Compound & Symmetry & System & Functional & Remark & Energy of substitution [eV] \\
\hline
Pd$_2$GeO$_6$ & - & F$_{\mathrm{O}}$ (next to 2 Ge and 1 Pd) in a sheet, 1 in 30 & HSE06 hybrid DFT & - & -1.19 \\
rock-salt uranium arsenide & - & Si$_{\mathrm{As}}$, 1 in 16 & DFT-LDA & doubtful: it includes the strain energy of another functional's geometry & 1.55 \\
Hf$_3$Zr$_4$TiN$_8$ & R$\bar{3}$m & B$_{\mathrm{N}}$ (next to 3 Hf and 3 Zr), 1 in 16 & r²SCAN+SOC & doubtful: it includes the strain energy of another functional's geometry & 2.37 \\
Ag$_{2}$BeGeSe$_{4}$ & I-4, No. 82 & arsenic-on-selenium substitution, 1 in 16 & HSE06 hybrid DFT & doubtful: it includes the strain energy of another functional's geometry & 1.58 \\
Ba$_5$Al$_6$ & P$\bar{6}$m2 & K$_{\mathrm{Ba}}$ (5-fold site), 1 in 15 & MACE-MPA-0 (machine-learned potential) & - & 0.95 \\
Rh$_2$NiGa$_3$ & P4/mmm & Zn$_{\mathrm{Ga}}$ (14-fold site), 1 in 12 & r²SCAN+rVV10 & - & 0.02 \\
TaNiGa & P31m & Sn$_{\mathrm{Ga}}$, 1 in 9 & r2SCAN meta-GGA & - & 1.26 \\
B27 titanium monosilicide & - & Sb$_{\mathrm{Ti}}$, 1 in 16 & AM05 & doubtful: it includes the strain energy of another functional's geometry & 4.88 \\
tantalum pentoxide & Cmmm & Na$_{\mathrm{Ta}}$, 1 in 8 & SCAN+rVV10 & doubtful: it includes the strain energy of another functional's geometry & 12.01 \\
MgMoF$_6$ & C2/m & S$_{\mathrm{F}}$ (site 1 of 2), 1 in 24 & r²SCAN+rVV10 & - & 4.16 \\
niobium monosulfide & P3m1 & Ag$_{\mathrm{Nb}}$, 1 in 18 & AM05 & doubtful: it includes the strain energy of another functional's geometry & 2.16 \\
hafnium triselenide & P2$_1$/m & Ru$_{\mathrm{Se}}$ (site 3 of 3), 1 in 24 & rVV10 & doubtful & 3.57 \\
MgPtPd$_2$ & P4/mmm & Ni$_{\mathrm{Pd}}$, 1 in 16 & SevenNet-l3i5 (machine-learned potential) & - & 0.36 \\
RuNi$_3$Al$_4$ & P4/mmm & Pt$_{\mathrm{Ni}}$ (next to 8 Al and 6 Ni), 1 in 12 & AM05 & doubtful: it includes the strain energy of another functional's geometry & -0.61 \\
BC8 silicon & - & Ag$_{\mathrm{Si}}$, 1 in 64 & mBEEF & doubtful: it includes the strain energy of another functional's geometry & 1.67 \\
InGa$_2$TeSe$_2$ & P1 & P$_{\mathrm{Se}}$ (site 4 of 4), 1 in 12 & PET-OMat-S+D3(BJ) (machine-learned potential) & - & 1.08 \\
LaNiO$_3$ & R$\bar{3}$c & Ca$_{\mathrm{La}}$, 1 in 8 & DFT (PBEsol) & doubtful & 2.69 \\
zirconium monosulfide & P4/nmm & Ti$_{\mathrm{Zr}}$, 1 in 16 & MACE-MPA-0 (machine-learned potential) & - & 0.44 \\
orthorhombic cadmium stannate & - & C$_{\mathrm{O}}$ (5-fold site), 1 in 16 & MACE-MPA-0 (machine-learned potential) & - & 7.21 \\
Ca2Pt3AlSi4 & C222 & Ni substituting for Pt (4-fold site), 1 in 9 & r2SCAN meta-GGA & doubtful: it includes the strain energy of another functional's geometry & 1.24 \\
Ba$_5$Nb$_4$O$_{15}$ & P$\bar{3}$m1 & Ca$_{\mathrm{Nb}}$ (3-fold site), 1 in 4 & DFT (PBEsol) & - & 7.26 \\
InAl4P2As3 & Imm2 & Mg substituting for Al (site 1 of 4), 1 in 12 & HSE06 hybrid DFT & doubtful: it includes the strain energy of another functional's geometry & 1.19 \\
ordered Sn$_{0.125}$Ge$_{0.5625}$Si$_{0.3125}$ & Cm & Ga$_{\mathrm{Ge}}$ (site 2 of 9), 1 in 27 & SevenNet-l3i5 (machine-learned potential) & - & 0.14 \\
Sr$_2$HfTiO$_6$ & C2/m & Ta$_{\mathrm{Ti}}$, 1 in 4 & r2SCAN meta-GGA & - & 1.23 \\